Calculated properties

Within DFT (r2SCAN), zinc substituting for aluminum near the interface of amorphous Al2O3 on amorphous InGaZn4O7 (z = 0.1 Å into a-Al2O3 (z = 0 at interface 2), bonding neighbors: 4 O) (remark: one site in one model; shallow levels aren't counted) is found to have a stable charge q between the valence and conduction band edges of a-InGaZn4O7 of -1 e.